Calculated properties

a-SiO2 slab with 4.1 surface OH per nm², tricarbonyl(trimethylenemethane)ruthenium adsorbed on a full inhibitor layer of (dimethylamino)dimethyl(3,3,3-trifluoropropyl)silane (bound by SiMe2(C2H4CF3)(NMe2) + H* → SiC5H10F3* + C2H7N; 2.1 per nm²), less one molecule per cell,, cell footprint 1.45 nm² | transition-state theory on optB88-vdW//r2SCAN+rVV10 (remark: not checked against measurements; one patch of a glass that a learned potential made; the slab has a lower form; with estimated vibrations) | Arrhenius activation energy of molecular desorption (250 °C) 0.82 eV | log10 of the rate constant of molecular desorption in s⁻¹ (150 °C) 7.8 | log10 of the rate constant of molecular desorption in s⁻¹ (250 °C) 9.7 | log10 of the rate constant of molecular desorption in s⁻¹ (350 °C) 10.9
clean TiN(100), tricarbonyl(trimethylenemethane)ruthenium adsorbed on a full inhibitor layer of imidazole (bound by imidazole → C3H3N2* + ½ H2; 3.9 per nm²), less one molecule per cell,, cell footprint 1.78 nm² | transition-state theory on optB88-vdW//r2SCAN+rVV10 (remark: not checked against measurements; with estimated vibrations) | Arrhenius activation energy of molecular desorption (250 °C) 1.41 eV | log10 of the rate constant of molecular desorption in s⁻¹ (150 °C) 2.5 | log10 of the rate constant of molecular desorption in s⁻¹ (250 °C) 5.7 | log10 of the rate constant of molecular desorption in s⁻¹ (350 °C) 7.9
Ru(0001), with a quarter layer of O in hcp hollows (2×2), MoCl5 adsorbed on a full inhibitor layer of (dimethylamino)trimethylsilane (bound by SiMe3(NMe2) → SiC3H9* + C2H6N*; 1.1 per nm²), 1.76 nm² cell | transition-state theory on optB88-vdW//r2SCAN+rVV10 (remark: not checked against measurements; the inhibitors move aside, over an unknown barrier; with estimated vibrations) | Arrhenius activation energy of molecular desorption (400 °C) 3.47 eV | log10 of the rate constant of molecular desorption in s⁻¹ (250 °C) -14.7 | log10 of the rate constant of molecular desorption in s⁻¹ (400 °C) -7.2 | log10 of the rate constant of molecular desorption in s⁻¹ (550 °C) -2.5
bare TaN(100) (cubic, distorted), MoO2Cl2 adsorbed on a full inhibitor layer of aniline (bound by aniline → C6H6N* + ½ H2; 3.9 per nm²), cell footprint 1.54 nm² | transition-state theory on optB88-vdW//r2SCAN+rVV10 (remark: not checked against measurements; its electronic state is in doubt; the adsorbed precursor is ionized, so this holds only at about one per cell; the ideal slab's distortion is peculiar to this cell; with estimated vibrations) | Arrhenius activation energy of molecular desorption (400 °C) 1.25 eV | log10 of the rate constant of molecular desorption in s⁻¹ (250 °C) 4.3 | log10 of the rate constant of molecular desorption in s⁻¹ (400 °C) 7.0 | log10 of the rate constant of molecular desorption in s⁻¹ (550 °C) 8.7
hydroxylated (-111) surface of monoclinic HfO2 with terminal and bridging OH coverages of 2.3 and 2.3 nm⁻², respectively, MoF6 adsorbed, cell footprint 1.31 nm² | transition-state theory on ωB97M-V//r2SCAN+rVV10 (remark: not checked against measurements; includes a rearrangement of the surface; the adsorbed molecule has a nearly broken bond; the reference surface relaxed to a lower form) | Arrhenius activation energy of molecular desorption (250 °C) 2.52 eV | log10 of the rate constant of molecular desorption in s⁻¹ (150 °C) -11.3 | log10 of the rate constant of molecular desorption in s⁻¹ (250 °C) -5.5 | log10 of the rate constant of molecular desorption in s⁻¹ (350 °C) -1.6 | log10 of the rate constant of molecular desorption in s⁻¹ (450 °C) 1.2
amorphous MoO3 with 4.1 OH per nm² (a model of molybdenum's native oxide), tricarbonyl(trimethylenemethane)ruthenium adsorbed on a full inhibitor layer of ethanol (bound by EtOH + OH* → C2H5O* + H2O; 3.4 per nm²), less one molecule per cell,, 1.46 nm² cell | transition-state theory on r2SCAN+rVV10 (remark: not checked against measurements; one patch of a glass that a learned potential made; with estimated vibrations) | Arrhenius activation energy of molecular desorption (250 °C) 0.54 eV | log10 of the prefactor of molecular desorption in s⁻¹ (250 °C) 17.6 | log10 of the rate constant of molecular desorption in s⁻¹ (150 °C) 11.1 | log10 of the rate constant of molecular desorption in s⁻¹ (250 °C) 12.3
bare CoSi2(111), ending in a Si-Co-Si trilayer, tetrakis(dimethylamido)hafnium adsorbed on a full inhibitor layer of aniline (bound by aniline → C6H6N* + H*; 3.6 per nm²), less one molecule per cell,, 1.10 nm² cell | transition-state theory on rev-vdW-DF2//r2SCAN+rVV10 (remark: not checked against measurements; with estimated vibrations) | Arrhenius activation energy of molecular desorption (250 °C) 0.70 eV | log10 of the rate constant of molecular desorption in s⁻¹ (150 °C) 10.7 | log10 of the rate constant of molecular desorption in s⁻¹ (250 °C) 12.3
bare C54-phase TiSi2(001), MoCl5 adsorbed on a full inhibitor layer of bis(dimethylamino)dimethylsilane (bound by SiMe2(NMe2)2 → SiC4H12N* + C2H6N*; 1.3 per nm²), cell footprint 1.57 nm² | transition-state theory on rev-vdW-DF2//r2SCAN+rVV10 (remark: not checked against measurements; the inhibitors move aside, over an unknown barrier; the slab has a lower form; with estimated vibrations) | Arrhenius activation energy of molecular desorption (400 °C) 5.36 eV | log10 of the rate constant of molecular desorption in s⁻¹ (250 °C) -32.3 | log10 of the rate constant of molecular desorption in s⁻¹ (400 °C) -20.8 | log10 of the rate constant of molecular desorption in s⁻¹ (550 °C) -13.5
a-Al2O3 slab with 7.2 surface OH per nm², MoO2Cl2 adsorbed on a full inhibitor layer of trimethoxy(phenyl)silane (bound by SiPh(OMe)3 + H* → SiC8H11O2* + CH4O; 1.8 per nm²), less one molecule per cell,, cell footprint 1.11 nm² | transition-state theory on r2SCAN+rVV10 (remark: not checked against measurements; one patch of a glass that a learned potential made; the slab has a lower form; with estimated vibrations) | Arrhenius activation energy of molecular desorption (400 °C) 1.39 eV | log10 of the prefactor of molecular desorption in s⁻¹ (400 °C) 17.8 | log10 of the rate constant of molecular desorption in s⁻¹ (250 °C) 4.4 | log10 of the rate constant of molecular desorption in s⁻¹ (400 °C) 7.4 | log10 of the rate constant of molecular desorption in s⁻¹ (550 °C) 9.3
clean (110) facet of W, tricarbonyl(cycloheptatriene)molybdenum adsorbed on a full inhibitor layer of pyridine (bound by pyridine → C5H4N* + ½ H2; 4.7 per nm²), cell footprint 1.48 nm² | transition-state theory on optB88-vdW//r2SCAN+rVV10 (remark: not checked against measurements; with estimated vibrations) | Arrhenius activation energy of molecular desorption (250 °C) 0.64 eV | log10 of the rate constant of molecular desorption in s⁻¹ (150 °C) 10.3 | log10 of the rate constant of molecular desorption in s⁻¹ (250 °C) 11.7 | log10 of the rate constant of molecular desorption in s⁻¹ (350 °C) 12.7
amorphous WO3 with a surface OH density of 4.1 per nm², a proxy for native tungsten oxide, with the product of O-H* + MoO2Br2 → O-MoO2Br* + HBr in place, H2 adsorbed, cell footprint 1.46 nm² | transition-state theory on optB88-vdW//r2SCAN+rVV10 (remark: not checked against measurements; one patch of a glass that a learned potential made) | Arrhenius activation energy of molecular desorption (250 °C) 0.05 eV | log10 of the rate constant of molecular desorption in s⁻¹ (150 °C) 11.9 | log10 of the rate constant of molecular desorption in s⁻¹ (250 °C) 12.1 | log10 of the rate constant of molecular desorption in s⁻¹ (350 °C) 12.2 | log10 of the rate constant of molecular desorption in s⁻¹ (450 °C) 12.2
Mo(110) surface covered by half a monolayer of oxygen on triply coordinated sites in a (2×1) pattern, HfCl4 adsorbed on a full inhibitor layer of (dimethylamino)trimethylsilane (bound by SiMe3(NMe2) → SiC3H9* + C2H6N*; 1.1 per nm²), less one molecule per cell,, cell footprint 1.82 nm² | transition-state theory on optB88-vdW//r2SCAN+rVV10 (remark: not checked against measurements; with estimated vibrations) | Arrhenius activation energy of molecular desorption (250 °C) 2.22 eV | log10 of the rate constant of molecular desorption in s⁻¹ (150 °C) -9.1 | log10 of the rate constant of molecular desorption in s⁻¹ (250 °C) -4.0 | log10 of the rate constant of molecular desorption in s⁻¹ (350 °C) -0.6
clean (111) facet of Rh, bis(ethylcyclopentadienyl)ruthenium adsorbed on a full inhibitor layer of (dimethylamino)trimethylsilane (bound by SiMe3(NMe2) → SiC5H14N* + ½ H2; 2.0 per nm²), less one molecule per cell,, cell footprint 0.99 nm² | transition-state theory on r2SCAN+rVV10 (remark: not checked against measurements; crowded by its periodic images; r2SCAN+rVV10's magnetism here may be an artefact; with estimated vibrations) | Arrhenius activation energy of molecular desorption (250 °C) 1.09 eV | log10 of the prefactor of molecular desorption in s⁻¹ (250 °C) 18.2 | log10 of the rate constant of molecular desorption in s⁻¹ (150 °C) 5.3 | log10 of the rate constant of molecular desorption in s⁻¹ (250 °C) 7.8 | log10 of the rate constant of molecular desorption in s⁻¹ (350 °C) 9.4
amorphous Si3N4 with 4.3 NH2 and 4.3 NH per nm², (cyclopentadienyl)tris(dimethylamido)hafnium adsorbed, 1.16 nm² cell | transition-state theory on optB88-vdW//r2SCAN+rVV10 (remark: not checked against measurements; a lower, reacted state exists; one patch of a glass that a learned potential made; the slab has a lower form) | Arrhenius activation energy of molecular desorption (250 °C) 1.16 eV | log10 of the rate constant of molecular desorption in s⁻¹ (150 °C) 5.3 | log10 of the rate constant of molecular desorption in s⁻¹ (250 °C) 8.0 | log10 of the rate constant of molecular desorption in s⁻¹ (350 °C) 9.8 | log10 of the rate constant of molecular desorption in s⁻¹ (450 °C) 11.0
clean (111) facet of Cu, RuO4 adsorbed on a full inhibitor layer of octylphosphonic acid (bound by OctPO3H2 → PC8H18O3* + ½ H2; 5.4 per nm²), less one molecule per cell,, cell footprint 1.48 nm² | transition-state theory on r2SCAN+rVV10 (remark: not checked against measurements; it binds more strongly between the inhibitors; the reference layer relaxed to a lower form; with estimated vibrations) | Arrhenius activation energy of molecular desorption (250 °C) 0.50 eV | log10 of the prefactor of molecular desorption in s⁻¹ (250 °C) 15.4 | log10 of the rate constant of molecular desorption in s⁻¹ (150 °C) 9.4 | log10 of the rate constant of molecular desorption in s⁻¹ (250 °C) 10.6 | log10 of the rate constant of molecular desorption in s⁻¹ (350 °C) 11.3
bare Co(0001), bis(ethylcyclopentadienyl)ruthenium adsorbed on a full inhibitor layer of trimethoxy(propyl)silane (bound by Si(nPr)(OMe)3 → SiC6H15O3* + ½ H2; 1.4 per nm²), less one molecule per cell,, 1.47 nm² cell | transition-state theory on optB88-vdW//r2SCAN+rVV10 (remark: not checked against measurements; with estimated vibrations) | Arrhenius activation energy of molecular desorption (250 °C) 1.23 eV | log10 of the rate constant of molecular desorption in s⁻¹ (150 °C) 3.6 | log10 of the rate constant of molecular desorption in s⁻¹ (250 °C) 6.4 | log10 of the rate constant of molecular desorption in s⁻¹ (350 °C) 8.3